First-principles data

Q: What does DFT-HSE06 give for ZnWN2 in P63/mmc?
A: The computed band gap is 1.0 eV.

Q: What does r2SCANh give for tetragonal ordered NaCaP$_{0.5}$As$_{0.5}$ in P4mm, no. 99?
A: The computed smallest direct gap is 2.264 eV.